Simulation summary

Task: estimate the LAK result for Fe2PtPd (I4/mmm).
Answer: density of states within about 0.2 eV of the Fermi level 0.520 states/eV per atom, mean Fermi velocity 5.216 10⁵ m/s, spin polarisation near the Fermi level -56.90 % and largest spin moment on one atom 3.249 μB

Task: estimate the GGA-PBE result for ordered TiSi$_{0.75}$Ge$_{0.25}$ (P2/m).
Answer: density of states within about 0.2 eV of the Fermi level 0.544 states/eV per atom